{"compound": "Li3Ce2PuS6", "space_group": "C2/m", "method": "r2SCAN", "size of the spin moment per cerium atom with spin-orbit interaction included [μ_B]": 0.99, "size of the spin moment per plutonium atom with spin-orbit interaction included [μ_B]": 4.52, "net μ_spin (SOC) [μB per formula unit]": 6.83}
{"compound": "Yb2RhOsO6", "space_group": "C2/m", "method": "r2SCAN", "size of the spin moment per ytterbium atom with spin-orbit interaction included [μ_B]": 0.47, "size of the spin moment per osmium atom with spin-orbit interaction included [μ_B]": 0.84, "net μ_spin (SOC) [μB per formula unit]": 2.69}
{"compound": "Mn4SnTe8", "space_group": "R-3m", "method": "r2SCAN+rVV10", "size of the spin moment per tellurium atom with spin-orbit interaction included [μ_B]": 0.17, "net μ_spin (SOC) [μB per formula unit]": 14.31}
{"compound": "Ta₂Fe₃Ge", "space_group": "P6₃/mmc", "method": "r2SCAN", "size of the spin moment per iron atom with spin-orbit interaction included [μ_B]": 2.28}